{"compound": "WSi2", "space_group": "No. 139", "system": "nitrogen on the silicon sublattice at the (110) stacking fault, with a shift of 1/4[1-11]", "method": "r2SCAN meta-GGA", "Bader charge of N (on the site nearest the fault plane) [e]": -1.78, "distance from N to its nearest atom (on the site nearest the fault plane) [Å]": 1.724, "Bader charge of N (far from the fault) [e]": -1.84, "distance from N to its nearest atom (far from the fault) [Å]": 1.753, "relaxation volume (far from the fault) [Å³]": -1.1}
{"compound": "bare amorphous InGaZnO4", "system": "N atom (bonded to 2 C and Si, and to In of the surface) of intact adsorbed SiH3(NiPr2), coverage 0.86 per nm²", "method": "r2SCAN on r2SCAN+rVV10 geometries", "remark": "one small patch, and a learned potential made the glass; partly dissociated, with a bond stretched by over 18%; at best metastable, as a reacted form is lower; a bond of the surface opens", "Bader charge of N (ground state) [e]": -1.34, "Bader charge of N (with the core hole, counting its charge) [e]": -1.26, "adsorbate's gain of Bader electrons with the core hole (which overstates the charge transfer)": 0.29}
{"compound": "beta-Si3N4", "system": "Au_Si, charge -1, atom: N with 2 Si at 1.65 Å and 1 Au at 2.22 Å, 2.2 Å from the defect", "method": "r2SCAN meta-GGA", "remark": "the ground state's spin is unsure", "Bader charge of N (ground state) [e]": -2.07, "change in the Bader charge of N (from the perfect crystal) [e]": 0.24}
{"compound": "bare Ir(111) slab", "system": "N atom (in C3H9AlN; bonded to 3 C and Al) of reacted AlH3(NMe3) (split into C3H9AlN (on Ir) and 3 × H (on Ir)), coverage 0.98 per nm²", "method": "r2SCAN on r2SCAN+rVV10 geometries", "remark": "other products may be lower", "Bader charge of N (ground state) [e]": -1.31}
{"compound": "Ru(0001), with a quarter layer of O in hcp hollows (2×2)", "system": "N atom (in N2; bonded to N, and to Ru of the surface) of reacted N2O (split into N2 (on Ru) and O (on Ru)), coverage 0.99 per nm²", "method": "r2SCAN on r2SCAN+rVV10 geometries", "remark": "other products may be lower", "Bader charge of N (ground state) [e]": -0.49, "Bader charge of N (with the core hole, counting its charge) [e]": -0.78, "adsorbate's gain of Bader electrons with the core hole (which overstates the charge transfer)": 0.92}
{"compound": "(101) surface of α-cristobalite SiO2 with a single-silanol density of 4.9 nm⁻²", "system": "N atom (in C4H13N2OZr; bonded to 2 C and Zr; accepting an H bond from O; one of 2 alike) of the adsorbed product of the step O-Zr(NMe2)3* + H2O → O-Zr(NMe2)2(OH)* + HNMe2 (earlier: Zr(NMe2)4 binds at O-H and loses NMe2 as HNMe2), coverage 0.61 per nm²", "method": "r2SCAN on r2SCAN+rVV10 geometries", "remark": "the product may have lower forms", "Bader charge of N (ground state) [e]": -1.31, "Bader charge of N (with the core hole, counting its charge) [e]": -1.21, "adsorbate's gain of Bader electrons with the core hole (which overstates the charge transfer)": 0.15, "range of the initial-state N 1s shifts over the like atoms (highest less lowest) [eV]": 0.10}
{"compound": "2H-AlN", "system": "C_i, charge -2, atom: N with 1 C at 1.54 Å and 3 Al at 1.76 to 1.90 Å, 1.5 Å from the defect", "method": "r2SCAN meta-GGA", "Bader charge of N (ground state) [e]": -1.91, "change in the Bader charge of N (from the perfect crystal) [e]": 0.49}
{"compound": "pristine (0001) facet of α-phase Al2O3", "system": "N atom (bonded to C and W, and to Al of the surface) of intact adsorbed W(NtBu)2(NMe2)2, coverage 0.73 per nm²", "method": "r2SCAN on r2SCAN+rVV10 geometries", "Bader charge of N (ground state) [e]": -1.33, "Bader charge of N (with the core hole, counting its charge) [e]": -1.22, "adsorbate's gain of Bader electrons with the core hole (which overstates the charge transfer)": 0.21}
{"compound": "amorphous HfO2 with 6.7 OH per nm²", "system": "N atom (bonded to 2 N, and to Hf of the surface) of intact adsorbed benzotriazole, coverage 0.84 per nm²", "method": "r2SCAN on r2SCAN+rVV10 geometries", "remark": "one small patch, and a learned potential made the glass", "Bader charge of N (ground state) [e]": -0.15}
{"compound": "gaseous bis(dimethylamino)silane (SiH2(NMe2)2)", "system": "N atom (bonded to 2 C and Si; one of 2 alike), isolated molecule", "method": "r2SCAN on r2SCAN+rVV10 geometries", "Bader charge of N (ground state) [e]": -1.56, "Bader charge of N (with the core hole, counting its charge) [e]": -1.33}
{"compound": "hydroxylated wurtzite ZnO(0001), with 5.6 bridging OH per nm²", "system": "N atom (in C6H18N3Zr; bonded to 2 C and Zr) of the adsorbed product of the step O-H* + Zr(NMe2)4 → O-Zr(NMe2)3* + HNMe2, coverage 0.92 per nm²", "method": "r2SCAN on r2SCAN+rVV10 geometries", "remark": "the slab has an unscreened polarization field; the product may have lower forms", "Bader charge of N (ground state) [e]": -1.29, "Bader charge of N (with the core hole, counting its charge) [e]": -1.22, "adsorbate's gain of Bader electrons with the core hole (which overstates the charge transfer)": 0.24}
{"compound": "CuAl2", "space_group": "No. 140", "system": "diffusion of interstitial nitrogen, at the highest saddle for diffusion along [001], N next to 5 Al", "method": "r2SCAN meta-GGA", "Bader charge of N [e]": -2.42, "Bader volume of N [Å³]": 15.3}
{"compound": "wurtzite GaN", "space_group": "P63mc", "system": "Nb on Ga's site, charge +2, atom: N with 1 Nb at 1.95 Å and 3 Ga at 2.03 Å, 1.9 Å from the defect", "method": "r2SCAN meta-GGA", "Bader charge of N (ground state) [e]": -1.57, "change in the Bader charge of N (from the perfect crystal) [e]": 0.04}
{"compound": "Si2N2O", "space_group": "Cmc21", "system": "vacancy of O next to interstitial H, charge -1", "method": "r2SCAN meta-GGA", "Bader charge of N (one atom 3.6 Å from the defect's centre) [e]": -2.31, "Bader charge of Si (one atom 3.7 Å from the defect's centre) [e]": 3.12, "Bader charge of Si (mean over 2 atoms 3.9 Å from the defect's centre) [e]": 3.12, "Bader charge of O (one atom 4.1 Å from the defect's centre) [e]": -1.65, "Bader charge of Si (one atom 4.4 Å from the defect's centre) [e]": 3.11}
{"compound": "gaseous tris(dimethylamido)gallium (Ga(NMe2)3)", "system": "N atom (bonded to 2 C and Ga; one of 3 alike), isolated molecule", "method": "r2SCAN on r2SCAN+rVV10 geometries", "Bader charge of N (ground state) [e]": -1.32, "Bader charge of N (with the core hole, counting its charge) [e]": -1.20}
{"compound": "2H-MoS2", "space_group": "P63/mmc", "system": "N on S's site next to interstitial H, 2H polytype, at the measured lattice, charge 0, atom: N with 1 H at 1.02 Å and 3 Mo at 2.09 Å, part of the defect", "method": "r2SCAN meta-GGA", "Bader charge of N (ground state) [e]": -1.30}
{"compound": "(110) surface of molybdenum with a 2×1 superstructure of oxygen in threefold hollows at half-monolayer coverage", "system": "N atom (bonded to H, N and C) of intact adsorbed benzotriazole, coverage 0.89 per nm²", "method": "r2SCAN on r2SCAN+rVV10 geometries", "Bader charge of N (ground state) [e]": -0.84, "Bader charge of N (with the core hole, counting its charge) [e]": -0.99, "adsorbate's gain of Bader electrons with the core hole (which overstates the charge transfer)": 0.88}
{"compound": "RuAl(110) (clean surface)", "system": "N atom (bonded to 2 C and Si, and to Ru of the surface; one of 2 alike) of intact adsorbed SiMe2(NMe2)2, coverage 1.00 per nm²", "method": "r2SCAN on r2SCAN+rVV10 geometries", "remark": "the hole is probably overscreened in this small cell", "Bader charge of N (with the core hole, counting its charge) [e]": -1.30, "adsorbate's gain of Bader electrons with the core hole (which overstates the charge transfer)": 0.44}
{"compound": "bare Cu(111) slab", "system": "N atom (in C6H6N; bonded to H and C, and to 2 Cu of the surface) of the adsorbed product of the step aniline → NHPh* + H* (aniline dissociates at a bond to H), coverage 1.14 per nm²", "method": "r2SCAN on r2SCAN+rVV10 geometries", "remark": "the product may have lower forms", "Bader charge of N (ground state) [e]": -1.26, "Bader charge of N (with the core hole, counting its charge) [e]": -1.25, "adsorbate's gain of Bader electrons with the core hole (which overstates the charge transfer)": 0.58}
{"compound": "BN", "space_group": "F-43m", "system": "C on N's site next to interstitial H, charge 0, atom: N with 4 B at 1.55 to 1.58 Å, 1.9 Å from the defect", "method": "r2SCAN meta-GGA", "Bader charge of N (ground state) [e]": -2.18, "change in the Bader charge of N (from the perfect crystal) [e]": 0.01}
{"compound": "clean Ge(100)-p(2×2) with buckled dimers", "system": "N atom (in C6H18HfN3; bonded to 2 C and Hf; one of 2 alike) of the adsorbed product of the step Hf(NMe2)4 → Hf(NMe2)3* + NMe2*, coverage 0.78 per nm²", "method": "r2SCAN on r2SCAN+rVV10 geometries", "remark": "the product may have lower forms", "Bader charge of N (ground state) [e]": -1.29, "Bader charge of N (with the core hole, counting its charge) [e]": -1.20, "adsorbate's gain of Bader electrons with the core hole (which overstates the charge transfer)": 0.34, "range of the initial-state N 1s shifts over the like atoms (highest less lowest) [eV]": 0.10}
{"compound": "InAs", "space_group": "No. 216", "system": "substitutional N on the As site at the (111) intrinsic stacking fault, charge 0", "method": "r2SCAN (VASP)", "Bader charge of N (on the site nearest the fault plane) [e]": -1.3, "shortest N-In distance (on the site nearest the fault plane) [Å]": 2.275, "displacement of N off its site (on the site nearest the fault plane) [Å]": 0.00, "Bader charge of N (far from the fault) [e]": -1.3, "shortest N-In distance (far from the fault) [Å]": 2.276, "displacement of N off its site (far from the fault) [Å]": 0.00}
{"compound": "bare Si(100), with buckled dimers (p(2×2))", "system": "N atom (bonded to H and 2 C) of intact adsorbed pyrrole, coverage 0.85 per nm²", "method": "r2SCAN on r2SCAN+rVV10 geometries", "Bader charge of N (ground state) [e]": -1.08, "Bader charge of N (with the core hole, counting its charge) [e]": -1.14, "adsorbate's gain of Bader electrons with the core hole (which overstates the charge transfer)": 0.50}
{"compound": "4H-SiC", "system": "v_C-N_C associate, 4H polytype, charge +1, on the C site with 4 Si at 1.89 Å and the C site with 4 Si at 1.88 to 1.90 Å, atom: N with 4 Si at 1.88 to 1.90 Å, part of the defect", "method": "r2SCAN meta-GGA", "Bader charge of N (ground state) [e]": -2.32}